compound & space group & case & functional & remark & result \\
\hline
gaseous MgCp(SiMe3) & - & name: (cyclopentadienyl)(trimethylsilyl)magnesium & ωB97X-D3(BJ) & - & zero-point energy correction 5.348 eV \\
adsorbate-free Ta (110) facet & - & C atom (in C2H5N; bonded to 3 H and N) of reacted SiMe2(NMe2)2 (split into C4H12NSi (on Ta), C2H5N (on Ta) and H (on Ta)), adsorbate coverage of 0.81 per nm² & RPBE ΔSCF on r2SCAN+rVV10 geometries & not checked against measurements; other products may be lower & work-function-corrected C 1s BE shift (adsorbate-free surface Φ added) relative to C bonded to 3 H and N in gas-phase Me2Si(NMe2)2 -0.74 eV \\
c-boron nitride & - & cobalt incorporated on the boron sublattice, charge 0, spin 1, about Cs symmetry, nucleus: B with 4 N at 1.51 to 1.57 Å, 2.63 Å from the atom with the most spin & DD-PBE0 on HSE06 geometries & - & isotropic hyperfine parameter a for ¹¹B 1.20 MHz; dipolar hyperfine coupling T of ¹¹B (A∥ = a$_{iso}$ + 2T) 1.10 MHz; ¹¹B quadrupolar coupling constant C$_{Q}$ 0.24 MHz; site spin magnetisation (Voronoi-cell integration) 0.008 electrons \\
Si$_{0.5}$Ge$_{0.5}$ (100) (2×1) dimer-reconstructed surface, one H per dimer atom, with 3.3 extra O/nm² & - & recoil ejection of SiO from the surface, collective outward surface-normal recoil of 14.81 eV on SiO with its co-shared ligands, 3 Si-Ge and 1 O-Si substrate bonds, Si 3.54 Å below the highest atom, 1.22 nm² cell, 0 K, one trajectory & r2SCAN molecular dynamics & - & normal component of the SiO kinetic energy after 69.55 fs 4.05 eV; normal component of the SiO kinetic energy after 80.13 fs 4.03 eV; normal component of the SiO kinetic energy after 92.13 fs 4.24 eV; normal component of the SiO kinetic energy after 104.11 fs 4.08 eV; normal component of the SiO kinetic energy after 115.8 fs 3.93 eV; normal component of the SiO kinetic energy after 127.72 fs 3.90 eV \\
monoclinic hafnium dioxide & - & indium incorporated on the hafnium sublattice next to nitrogen incorporated on the oxygen sublattice, charge -1, spin 1/2, on the O site with 3 Hf at a mean 2.08 Å, about C1 symmetry, nucleus: N with 2 Hf at 2.10 to 2.16 Å and 1 In at 2.11 Å, part of the defect and with the most spin & PBEsol on HSE06 geometries & this charge is never the stable one & a$_{iso}$(¹⁴N) 16.5 MHz; ¹⁴N anisotropic hyperfine constant b (A∥ = a + 2b) 34.6 MHz; C$_{Q}$(¹⁴N) 5.70 MHz; site spin magnetisation (Voronoi-cell integration) 0.809 electrons \\
crystalline InAlP$_{2}$ (P-4m2) with 6.8×10²⁰ cm⁻³ of Be impurities at 6.25% In-site occupancy & - & ordered alloy, periodic dopants in charge state q = 0, undoped lattice parameters from r2SCAN, w/o SOC & LAK on r2SCAN geometries & not checked against measurements & energy of the conduction valley at 0.21 along Γ→Z above the CBM, undoped host 0.137 eV; Δ(E$_{valley}$ − E$_{CBM}$) on doping for the conduction valley at fraction 0.21 from Γ toward Z -0.019 eV; energy of the R-point conduction-band valley above the conduction-band minimum (undoped host) 0.323 eV; doping-induced change in the R conduction-valley energy relative to the CBM -0.032 eV \\
O vacancy near the interface of a-Al$_{2}$O$_{3}$ on ML WSe$_{2}$ & - & distance to interface 2 = 3.8 Å, in a-Al$_{2}$O$_{3}$, Al coordination number 3 & r2SCAN+rVV10 & one site in one model; one charge is only metastable; a nearby site is lower; a lower state of another sort isn't counted; not converged with the cell's size; a lower structure may be missing; the same calculation in HSE06 missed its lab check & +2/0 transition energy above the valence-band top of single-layer WSe$_{2}$ 1.50 eV \\
Co (cobalt metal) & Fm$\bar{3}$m & (111)[$\bar{1}$$\bar{1}$2] shear loading, all other σ$_{ij}$ = 0 & RPBE & past the first instability in PBEsol & τ$_{true}$(γ = 38.5%) 14.2 GPa \\
reaction RuCp2* → Ru(Cp)* + (Cp)* on Al-terminated RuAl(100) precovered with 22.3 Ru per nm² & - & 1.61 nm² surface supercell & r2SCAN+rVV10//rev-vdW-DF2 & the same calculation in rev-vdW-DF2 missed its lab check on clean surfaces' barriers; may include the slab's own magnetism; the program warned about an electronic state; the search may have missed a lower arrangement of the layer & apparent activation barrier, referenced to the gas-phase reactant -5.73 eV \\
amorphous In-Ga oxide (In:Ga = 1:2) & - & O atom (bonded to 3 Ga; 3.90 Å from the defect) at interstitial H (charge -1; as a hydroxyl; nearest metals Ga at 2.4 Å, In at 2.7 Å, Ga at 2.8 Å, Ga at 3.1 Å and Ga at 3.2 Å) & DFT (r2SCAN) & not checked against measurements; a learned potential made the glass; metals trap two of the electrons, and in HSE06 such forms are almost never as stable as charge +1; includes a lasting rearrangement of the glass; without the cell's charged background, about 0.2 eV higher per unit of positive charge; with the core hole its sign may differ & initial-state contribution to the O 1s binding energy shift from the average over O atoms in the defect-free film -0.20 eV; O 1s binding energy shift in the initial-state approximation, relative to the same atom without the defect -0.07 eV \\
monoclinic ZrO2 & P21/c & As on O's site, on the O site with 4 Zr neighbours at a mean 2.21 Å, net spin 1 μB at charge +4 and 0 μB at charge +3 & HISS & it has rearranged away from the named sites; one charge is never the lowest (negative U); such values missed their lab check & Franck–Condon energy E$_{FC}$ in final charge state +4, from the ground-state geometry of initial charge state +3 0.93 eV; mean number of phonons emitted (Huang–Rhys factor) on relaxing in charge state +4 from the charge +3 geometry 21; effective phonon frequency ħΩ for charge state +4 in the +4/+3 configuration coordinate diagram 37 meV; Franck–Condon energy E$_{FC}$ in final charge state +3, from the ground-state geometry of initial charge state +4 0.95 eV; mean number of phonons emitted (Huang–Rhys factor) on relaxing in charge state +3 from the charge +4 geometry 21; effective phonon frequency ħΩ for charge state +3 in the +4/+3 configuration coordinate diagram 37 meV \\
gas-phase ion-pair formation e⁻ + CoCp(C4H6) → CoCp⁻ + 1,3-C4H6⁺ + e⁻ & - & ligand: butadiene & B2GP-PLYP-D3(BJ)//ωB97X-D3(BJ) & not checked against measurements; the double hybrid and the other functionals disagree; a structure keeps a stray imaginary mode & thermochemical onset at 0 K 11.37 eV \\